Calculated properties

Calculations on CaO12Pb2Sn2Sr3 (No. 1) with HSE06 yield a highest zone-centre vibration of the computed cell of 693.5 cm⁻¹ and an energy of mixing from Sr2PbSnO6 and Ca2PbSnO6 in the P21/c structure of 6.019 meV/atom. With r2SCAN, we obtain for Ti2CuGe (P4/mmm) (+1% biaxial strain in the (001) plane, other dimensions held) a density of states within about 0.2 eV of the Fermi level of 0.935 states/eV per atom, a mean Fermi velocity of 2.618 10⁵ m/s, an energy relative to the unstrained cell of 2.667 meV/atom and a mean in-plane stress, positive in tension of 2.715 GPa. Calculations on Pd3Sc2V (No. 10) with PBEsol yield a magnetic moment of 0.48 μB per atom. With rVV10, we obtain for PtS3Se3Sn2 (No. 8) (pressure: 1 GPa) (remark: without LO-TO splitting) a highest zone-center phonon of 303 cm⁻¹.